At the r²SCAN level, a neutral Mg-on-Ga antisite in Mg2FeGa3 (P63/mmc) (36-atom cell, from the pure elements) shows a formation enthalpy of 0.61 eV.
According to r²SCAN+SOC, a neutral vacancy on the La sublattice (next to 12 La) in MgLa7 (Fm-3m) (in the magnesium-rich limit, using a cell of 32 atoms) has a formation enthalpy of 1.59 eV.
According to GGA-PBEsol, a neutral vacancy on the C sublattice (site 1 of 3) in NbTi5C6 (P-3m1) (48-atom cell, μ_i = μ_i(pure element)) has a formation enthalpy of 1.00 eV.
At the GGA-PBEsol level, the neutral N self-interstitial in Ti2In2N (R-3m) (35-atom cell, μ_i = μ_i(pure element)) shows a formation enthalpy of 0.18 eV.
According to HSE, a neutral Bi-on-S antisite defect in RhBiS2 (R-3m) (28-atom cell, μ_i = μ_i(pure element)) (remark: doubtful: it includes the strain energy of another functional's geometry) has a formation enthalpy of 2.38 eV.
At the PET-MAD-S 1.6 (machine-learned potential) level, a neutral vacancy on the Ca sublattice in SrCaIr2Si2 (P4mm) (24-atom cell, μ_i = μ_i(pure element)) shows a formation enthalpy of 2.00 eV.
According to PET-OMat-S (machine-learned potential), a neutral P-on-Al antisite defect in InGa2AlP4 (P3m1) (32-atom cell, μ_i = μ_i(pure element)) has a formation enthalpy of 2.58 eV.
At the r²SCAN+rVV10 level, a neutral Se vacancy in SnZnSeTe (Cm) (36-atom cell, from the pure elements) shows a formation enthalpy of 2.12 eV.
According to DFT-LDA, the neutral C self-interstitial in SnSi4C2Ge3 (Cm) (30-atom cell, μ_i = μ_i(pure element)) (remark: doubtful: it includes the strain energy of another functional's geometry) has a formation enthalpy of 1.00 eV.
At the r²SCAN+rVV10 level, a neutral Pb-on-Cd antisite defect (next to 6 Te) in Pb6Cd2SeTe7 (Pm) (32-atom cell, μ_i = μ_i(pure element)) shows a formation enthalpy of -0.13 eV.
At the r²SCAN level, a neutral vacancy on the F sublattice (site 1 of 3) in PtInF6 (P-1) (32-atom cell, μ_i = μ_i(pure element)) shows a formation enthalpy of 2.65 eV.
According to HSE, a neutral vacancy on the H sublattice in RbGaPH (P3m1) (36-atom cell, μ_i = μ_i(pure element)) (remark: doubtful: it includes the strain energy of another functional's geometry) has a formation enthalpy of 0.93 eV.
According to BEEF-vdW, the neutral Te self-interstitial in Y6Sb2As3Te (P-1) (36-atom cell, μ_i = μ_i(pure element)) (remark: doubtful: it includes the strain energy of another functional's geometry) has a formation enthalpy of 3.21 eV.
According to HSE, a neutral Ni vacancy in Ru3CoNi2Al6 (I4/mmm) (24-atom cell, from the pure elements) (remark: doubtful: it includes the strain energy of another functional's geometry) has a formation enthalpy of 2.09 eV.
According to rev-vdW-DF2, a neutral vacancy on the Te sublattice (site 4 of 4) in W2TiMoTe8 (P-6m2) (36-atom cell, μ_i = μ_i(pure element)) (remark: doubtful: it includes the strain energy of another functional's geometry) has a formation enthalpy of 0.31 eV.
At the r²SCAN level, a neutral Li interstitial in SrCoSeO6 (P312) (27-atom cell, from the pure elements) (remark: doubtful: the reference from which the result counts may be unsound) shows a formation enthalpy of -3.78 eV.